DFT results

Q: What does HSE give for B on Si's site next to C on Si's site in 3C-SiC (F-43m) (remark: shallow levels aren't counted)?
A: The q<sub>max</sub> (most positive stable charge) is 1 e and the lowest stable net charge is -1 e.

Task: estimate the HSE result for a carbon substitutional on nitrogen neighboring an interstitial hydrogen atom in wurtzite aluminum nitride (remark: C_N–H_i(+4) may not be converged; shallow levels aren't counted).
Answer: q<sub>max</sub> (most positive stable charge) 4 e

Task: estimate the HSE result for a magnesium substitutional on hafnium neighboring an interstitial fluorine atom in monoclinic hafnia (P2<sub>1</sub>/c, #14) (remark: Mg_Hf–F_i(-1) can rearrange into a lower defect; Mg_Hf–F_i can rearrange into a lower defect; shallow levels aren't counted).
Answer: q<sub>max</sub> (most positive stable charge) -1 e

Q: What does HSE give for a fluorine substitutional on oxygen neighboring a magnesium substitutional on gallium in monoclinic gallium(III) oxide (remark: shallow levels aren't counted)?
A: The q<sub>max</sub> (most positive stable charge) is 1 e and the lowest stable net charge is 0 e.